First-principles data

HISS gives the Mg2SiO4 (0 0 1) surface (Fddd, orthorhombic) (slab thickness = 5.4 Å) a calculated band gap Eg of 5.88 eV. In experiments on bulk Mg2SiO4 (forsterite, Pnma), the band gap is 8.7 eV (300 K, normal-incidence specular reflectance).
HSE06 gives a Sr dopant on a La site (SrLa) in LaY3O6 (R3, rhombohedral) (1 out of 4) (remark: doubtful: it includes the strain energy of another functional's geometry) a substitution energy of 4.83 eV.
OFR2 gives a neutral Pt vacancy (site 3 of 3) in Co3Pt5 (Cmmm) (32-atom cell) a density of states N(E) averaged over approximately EF ± 0.4 eV of 1.065 states/eV per atom, an electron spin polarization in an energy window around EF of -43.01 %, a total spin magnetic moment of the cell of 29.98 μ_B and a highest spin magnetic moment among all atomic sites of 2.067 μ_B.
r²SCAN+SOC gives a neutral Pd vacancy defect (VPd) in LuPd2Si2 (I4/mmm, tetragonal) (supercell size: 25 atoms) a density of states N(E) averaged over approximately EF ± 0.4 eV of 0.435 states/eV per atom.